Ba2NF (space group R-3m), P = 6 GPa by BEEF-vdW => volume per atom 21.5 Å³/atom
Mg-Zn-Y compound MgZnY (space group P-62m) by DFT-PBEsol => volume per atom 23.0 Å³/atom